Computed values

According to DFT (PBE), Ba<sub>3</sub>O<sub>9</sub>Ti<sub>2</sub>Zr (space group Cmmm) (+1.5% [100] uniaxial strain) has a ΔE vs. the undeformed cell of 2.216 meV atom⁻¹ and an applied uniaxial stress (σ > 0 for tension) of 3.650 GPa.